Formula & Space group & System & Method & Remark & Result & lab value \\
\hline
PdNiSi2 & P21/m & (010) surface, 3.4 Å film & PBE & doubtful & density of states within about 0.2 eV of the Fermi level 0.522 states/eV per atom & - \\
CoTiSi & Pnma, no. 62 & (100) slab, 12.2 Å thick & r2SCAN & - & density of states within about 0.2 eV of the Fermi level 0.860 states/eV per atom & - \\
WGeSi & - & (100) film, about 8 Å thick, with Pt for the outermost Ge & r2SCAN & - & density of states within about 0.2 eV of the Fermi level 0.688 states/eV per atom & - \\
Zr₂HfN₃ & I4/mmm, no. 139 & (110) slab, 6.9 Å thick & PBE & - & density of states within about 0.2 eV of the Fermi level 0.353 states/eV per atom & - \\
Al2NP & R-3m & (10-10) surface, 5.4 Å film & PBE & - & density of states within about 0.2 eV of the Fermi level 0.239 states/eV per atom & - \\
MoSiC₂ & P6₃mc, no. 186 & (112̄0) slab, 4.6 Å thick & LDA & - & density of states within about 0.2 eV of the Fermi level 0.315 states/eV per atom & - \\
In & - & (001)-oriented film, thickness ≈ 7 Å & PBE & doubtful & density of states within about 0.2 eV of the Fermi level 0.347 states/eV per atom & - \\
TiNb2N3 & Cmcm & (010) surface, 15.3 Å film & PBEsol & - & density of states within about 0.2 eV of the Fermi level 0.410 states/eV per atom & - \\
TaN & P6̄m2, no. 187 & - & r2SCAN & - & density of states within about 0.2 eV of the Fermi level 0.028 states/eV per atom & - \\
AlB2-type LuB₂ & P6/mmm, no. 191 & - & rev-vdW-DF2 & - & density of states within about 0.2 eV of the Fermi level 0.293 states/eV per atom; mean Fermi velocity 6.762 10⁵ m/s & - \\
AlNi₂As & Pmc2₁, no. 26 & (010) slab, 5.7 Å thick & PBE & - & density of states within about 0.2 eV of the Fermi level 0.638 states/eV per atom & - \\
CoW₂B₂ & Immm, no. 71 & (100) slab, 9.5 Å thick & PBEsol & - & density of states within about 0.2 eV of the Fermi level 0.468 states/eV per atom & - \\
ZnCrTe₂ & R3̄m, no. 166 & (112̄0) slab, 3.9 Å thick & PBEsol & not the ground state & density of states within about 0.2 eV of the Fermi level 0.397 states/eV per atom; spin polarisation near the Fermi level 99.97 %; largest spin moment on one atom 3.393 μB & - \\
hcp Cu & - & - & LDA & - & density of states within about 0.2 eV of the Fermi level 0.334 states/eV per atom; mean Fermi velocity 9.661 10⁵ m/s & - \\
PtAg₃ & Pm3̄m, no. 221 & - & PBE+SOC & doubtful & density of states within about 0.2 eV of the Fermi level 0.321 states/eV per atom & - \\
Sr2MnO4 & I4/mmm & (001) surface, 12.5 Å film & AM05 & not the ground state; doubtful & density of states within about 0.2 eV of the Fermi level 0.147 states/eV per atom; spin polarisation near the Fermi level 99.35 % & - \\
Co₃Si & P6₃/mmc, no. 194 & - & PBE & - & density of states within about 0.2 eV of the Fermi level 1.118 states/eV per atom & - \\
CuIr & R3̄m, no. 166 & (112̄0) slab, 5.3 Å thick & vdW-DF-cx & - & density of states within about 0.2 eV of the Fermi level 1.196 states/eV per atom & - \\
CuCo & R3̄m, no. 166 & (112̄0) slab, 6.1 Å thick & PBEsol & - & density of states within about 0.2 eV of the Fermi level 0.961 states/eV per atom; spin polarisation near the Fermi level -71.72 %; largest spin moment on one atom 1.800 μB & - \\
HfTiGe2Si2 & F222 & (110) surface, 6.5 Å film & PBEsol & - & density of states within about 0.2 eV of the Fermi level 0.452 states/eV per atom & - \\
Ni & - & - & PBE & - & density of states within about 0.2 eV of the Fermi level 1.544 states/eV per atom; mean Fermi velocity 3.046 10⁵ m/s; spin polarisation near the Fermi level -78.61 %; largest spin moment on one atom 0.668 μB & ordered moment 0.6 μB (fcc, for Ni, 0 K, neutron diffraction) \\
Rh & Fm-3m & (111) surface, 8.9 Å film & PBE & - & density of states within about 0.2 eV of the Fermi level 1.635 states/eV per atom & - \\
MnP-type NiSi & - & (001) slab, 5.6 Å thick & r2SCAN & - & density of states within about 0.2 eV of the Fermi level 0.617 states/eV per atom & - \\
Pd & - & - & vdW-DF-C09 & - & density of states within about 0.2 eV of the Fermi level 2.135 states/eV per atom; mean Fermi velocity 2.909 10⁵ m/s & - \\